First-principles data

compound	symmetry	method	result
Li2TeS3	P21/c	r2SCAN+SOC	spin splitting ΔE_VB 0.00 meV; spin-splitting parameter α of the valence band 0.00 eV Å; conduction-band spin splitting 0.00 meV; k-linear conduction-band spin-splitting coefficient 0.00 eV Å
CaIrGa3	I4mm	r2SCAN	average Bader charge of Ca 1.43 e; average Bader charge of Ir -1.50 e; average Bader charge of Ga 0.02 e
RhSCl	P3m1	r2SCAN+rVV10	electric field gradient (EFG) V_zz at rhodium nuclei -3.55 ×10²¹ V/m²; η of the EFG at Rh 0.00; electric field gradient (EFG) V_zz at sulfur nuclei -9.90 ×10²¹ V/m²; η of the EFG at S 0.00; S quadrupolar coupling constant C_Q (absolute value) 16.6 MHz; max. NQR freq. (S) 8.30 MHz
LaMgIn5	P4/mmm	r2SCAN	interband ε_2 at 3 eV 9.5; interband ε_2 at 5 eV 4.7
Ti2Au3Zn3	R3m	r2SCAN	perceptual lightness L* 69; color coordinate a* 5; b* coordinate in CIELAB colour space -4; colour coordinate C* (CIELAB) 6
(NH4)2Mg3(SO4)3(OH)2·2H2O	Cmc21	r2SCAN+rVV10	electric field gradient (EFG) V_zz at nitrogen nuclei -0.57 ×10²¹ V/m²; η of the EFG at N 0.91; N quadrupolar coupling constant C_Q (absolute value) 0.280 MHz; max. NQR freq. (N) 0.274 MHz
La2Rh4AuGe3	P-4m2	r2SCAN	free-carrier plasma frequency 3.52 eV; Fermi velocity v_F (rms) 4.27 ×10⁵ m/s; ρλ 17.8 ×10⁻¹⁶ Ω m²; lowest plasma frequency ω_p 2.09 eV; ħω_p (max) 4.05 eV; ρλ along the most favorable axis 13.5 ×10⁻¹⁶ Ω m²
Ce4N2Te2Se	C2/m	r2SCAN+rVV10	resistivity–mean free path product along the worst axis 239 ×10⁻¹⁶ Ω m²; spin polarization of the current -6 %
KMnCl3	Pm-3m	r2SCAN+U	n(K 3p) per atom summed over filled states 6.0; VBM-referenced center of mass of the occupied K 3p partial DOS -12.12 eV; n(Mn 3d) per atom summed over filled states 5.2; VBM-referenced center of mass of the occupied Mn 3d partial DOS -2.39 eV; n(Cl 3p) per atom summed over filled states 5.7; VBM-referenced center of mass of the occupied Cl 3p partial DOS -1.83 eV
Li2MgRuO4	P2/m	r2SCAN	hole effective mass along the b axis 1.5 mₑ; effective mass of holes in the [101] direction 2.7 mₑ
C12H18Cu4I4N4	P-1	r2SCAN+rVV10	n(C 2p) per atom summed over filled states 2.8; VBM-referenced center of mass of the occupied C 2p partial DOS -6.50 eV; n(I 5p) per atom summed over filled states 5.4; VBM-referenced center of mass of the occupied I 5p partial DOS -3.17 eV
MnCu5Zn8	C2	r2SCAN	enthalpy of formation -0.05 eV atom⁻¹
Nb4ZnC2As	P-6m2	r2SCAN	stiffness coefficient c11 334 GPa; stiffness coefficient c12 94.7 GPa; stiffness coefficient c13 125 GPa; stiffness coefficient c33 276 GPa; stiffness coefficient c44 132 GPa
K2Li2ThSe4	C2/m	r2SCAN+SOC	spin splitting ΔE_VB 0.00 meV; spin-splitting parameter α of the valence band 0.00 eV Å; conduction-band spin splitting 0.00 meV; k-linear conduction-band spin-splitting coefficient 0.00 eV Å
Pb2CrTaO6	Fm-3m	r2SCAN+U	E above hull 30 meV atom⁻¹; calculated density 9.84 g cm⁻³; SOC-corrected formation energy -2.205 eV atom⁻¹
ScZn11Al	C2/m	r2SCAN	stiffness coefficient c44 76.7 GPa; stiffness coefficient c55 64.9 GPa; stiffness coefficient c66 63.9 GPa; stiffness coefficient c15 1.2 GPa; stiffness coefficient c25 -1.2 GPa; stiffness coefficient c35 -0.8 GPa